We ran transition-state theory on r2SCAN+rVV10 on the reaction Sr-O + H2 → Sr-H + H-O of one molecule with one Sr-O bond in SrTiO3 (amorphous) (at one 2.59 Å bond picked as typical, with the attacked Sr bonded to 7 O, and the leaving O to 1 Ti and 3 Sr at angles of 89°, 97° and 110° to the bond) (remark: not checked against measurements; a learned potential made the glass; other bonds change too; may be several orders of magnitude too high; the search is unsure in glasses with a metal; reducing the cations instead may be far more favourable; the attacked bond doesn't fully break; no tunnelling or back reaction) and found that its log10 of the rate constant in s⁻¹ from the pre-reaction complex at 25 °C is -0.5 and its reaction rate per bond at 25 °C in equilibrium with a gas reservoir at 1 bar (log10 of the value in s⁻¹) is -16.5.

When inward migration of atomic oxygen at the (0001) surface of ruthenium (the most weakly bound atom of an adsorbed layer of 10.5 O atoms/nm² (6 per cell), with the others left on the surface, from its most stable site up to 2.15 Å deep to that 2.15 to 4.3 Å deep) is calculated with rev-vdW-DF2 + harmonic transition-state theory (remark: not checked against measurements), the lg(k/s⁻¹) at 200 °C is -9.2, the lg(k/s⁻¹) at 300 °C is -5.3 and the lg(k/s⁻¹) at 400 °C is -2.5.